Calculations on Si substituting for P in Ga3N2P (Imm2) (1 in 5) with HSE06 (remark: doubtful: it includes the strain energy of another functional's geometry) yield a substitutional energy of 2.49 eV.